## amorphous InGaZnO4 with a low mass density of 5.24 g cm⁻³, Ga atom (bonded to 4 O at 1.80 to 1.95 Å), quenched, defect-free, sample ID 5
r2SCAN with semicore states results
remark: such values missed their lab check; a learned potential made the glass
C_Q (e²qQ/h) of ⁷¹Ga: 26.3 MHz

## α-cristobalite SiO2(101) with 4.9 Q³ silanols/nm², O atom (in a molecule with no bond to the surface; bonded to H and C; accepting 2 H bonds from O, donating an H bond to O) of intact adsorbed EtOH, θ = 0.61 nm⁻²
PBEsol ΔSCF on r2SCAN+rVV10 geometries results
remark: its lab check passed, but had no case like this
O 1s core-level binding energy (CLBE, from the surface's pre-adsorption vacuum level, aligned to one measured peak): 538.97 eV
oxygen 1s core-electron binding energy shift (ΔCEBE) from the same level in the substrate: 1.03 eV